Simulation summary

## FrNa₂P (space group Pmmn, No. 59)
mBEEF results
hole mass (harmonic mean over directions): 1.271 m_e

## (001) Mn₃Si₄ surface (space group I4/mmm, No. 139), 9.2 Å thick film
DFT (PBEsol) results
surface energy: 2.53 J/m2

## FeCo₄Ni₂ (space group Cm, No. 8)
DFT (PBEsol) results
density of states within about 0.4 eV of the Fermi level: 1.226 states/eV per atom
spin polarisation near the Fermi level: -50.41 %
largest spin moment on one atom: 2.200 μB

## Hf₄ZrS₄Se₆ (space group Cm, No. 8), sheet, N = 2 layers
PET-OMat-S+D3(BJ) (machine-learned potential) results
cleavage energy: 0.43 J/m2

## K₂TeBr₄I₂ (space group C2/m, No. 12)
HSE06 hybrid DFT results
calculated band gap: 2.58 eV

## NbWS₃Te (space group Pmm2, No. 25), antimony-for-tungsten substitution (Sb_W) (10-fold site), substituted fraction x = 1/4
DFT-LDA results
density of states within about 0.4 eV of the Fermi level: 0.405 states/eV per atom

## (110) Ti₅Zn₄Al surface (space group P4/mmm, No. 123), 7.9 Å thick film
HSE06 hybrid DFT results
remark: doubtful
work function: 3.81 eV

## A15 W3Si (space group Pm-3n), Ge substituting for Si, 12.5% Ge
r2SCAN+SOC results
density of states within about 0.4 eV of the Fermi level: 0.419 states/eV per atom

## SrZnGa₂Sn (space group Imm2, No. 44)
DFT (PBEsol) results
lowest optical phonon at the zone centre (negative if imaginary): 41.92 cm⁻¹

## SrAg₂Zn (space group R3̄m, No. 166)
HSE06 hybrid DFT results
density of states within about 0.4 eV of the Fermi level: 0.361 states/eV per atom

## (100) MnPt₇Si₂ surface (space group I4/mmm, No. 139), 7.9 Å thick film
HSE12s results
remark: not the ground state; doubtful: it includes the strain energy of another functional's geometry
surface energy: 1.90 J/m2

## (010) La₃PdGe₃ surface (space group Imm2, No. 44), 10.8 Å thick film
r2SCAN meta-GGA results
work function: 3.52 eV

## (100) BaGa₄ surface (space group I4/mmm, No. 139), 13.6 Å thick film
HSEsol results
remark: doubtful: it includes the strain energy of another functional's geometry
surface energy: 0.85 J/m2

## Ti₂CN (space group P3m1, No. 156), hafnium-for-titanium substitution (Hf_Ti) (site 6 of 6), substituted fraction x = 1/24
DFT (PBEsol) results
density of states within about 0.4 eV of the Fermi level: 0.305 states/eV per atom

## Cd₃ZnHgSeTe₄ (space group Pm, No. 6)
DFT (PBEsol) results
energy of formation: -0.36 eV/atom

## Li3MoO3F3 (space group R3)
r2SCAN meta-GGA results
energy of formation: -2.76 eV/atom

## (001) InBr₂ surface (space group Pnna, No. 52), 10.3 Å thick film
r2SCAN+SOC results
electron affinity: 3.67 eV

## Hf2CS (space group R3m), N substituting for S, 11.1% N
HSEsol results
density of states within about 0.4 eV of the Fermi level: 0.117 states/eV per atom

## (112̄0) RbRuF₆ surface (space group R3̄m, No. 166), 7.8 Å thick film
r2SCAN meta-GGA results
largest spin moment on one atom: 1.823 μB

## ScTi₇Ni₄ (space group Imma, No. 74), middle one of the dopant pairs
r2SCAN meta-GGA results
shortest distance between the two Sc atoms: 3.955 Å

## LaCu2GaSn (space group P4/nmm), (100) surface, 4.4 Å film
HSE06 hybrid DFT results
calculated band gap: 0.00 eV

## rock-salt SrS (space group Fm-3m), (110) surface, 8.4 Å film
r2SCAN meta-GGA results
surface energy: 0.90 J/m2

## La₂Ag₃InAl₄ (space group P4̄m2, No. 115), zinc-for-silver substitution (Zn_Ag) (5-fold site), substituted fraction x = 1/12
DFT (PBEsol) results
density of states within about 0.4 eV of the Fermi level: 0.453 states/eV per atom

## In2Al4P5As (space group P3m1), neutral As-on-P antisite (site 4 of 5), 48-atom cell
r2SCAN+D3(BJ) results
calculated widest gap near the Fermi level: 1.713 eV
calculated gap between filled and empty levels: 1.713 eV

## Ca₃La₅Se₈ (space group R3̄m, No. 166), neutral calcium antisite on the selenium site (Ca_Se) (next to 3 Ca and 3 La), 32-atom supercell
r2SCAN meta-GGA results
density of states within about 0.4 eV of the Fermi level: 0.486 states/eV per atom

## Nb₂W₂S₅Se₃ (space group Pm, No. 6), tellurium-for-selenium substitution (Te_Se) (site 1 of 3), substituted fraction x = 1/6
rVV10 results
density of states within about 0.4 eV of the Fermi level: 0.573 states/eV per atom

## (110) ScHfCoZn surface (space group P4mm, No. 99), 4.5 Å thick film
r2SCAN+rVV10 results
work function: 3.95 eV

## Mo₃Ni (space group Pm3̄n, No. 223), lead-for-molybdenum substitution (Pb_Mo), substituted fraction x = 1/24
HSE06 hybrid DFT results
density of states within about 0.4 eV of the Fermi level: 0.716 states/eV per atom

## (001) HfZr₄C₄N surface (space group I4/mmm, No. 139), 11.6 Å thick film
r2SCAN+D3(BJ)+SOC results
density of states within about 0.2 eV of the Fermi level: 0.174 states/eV per atom

## Mg₂AgInS₄ (space group I4̄2m, No. 121)
r2SCANh results
calculated widest gap near the Fermi level: 2.866 eV
calculated gap between filled and empty levels: 2.866 eV

## Ta₂Mn (space group I4/mmm, No. 139), neutral vacant tantalum site (Vac_Ta), 27-site supercell, μ_Ta at the Ta-rich limit
DFT (PBEsol) results
defect formation energy: 4.23 eV

## Cu₂MoCl₆ (space group R3, No. 146), sheet, 1L
HSE06+D3(BJ) results
ionization energy: 6.83 eV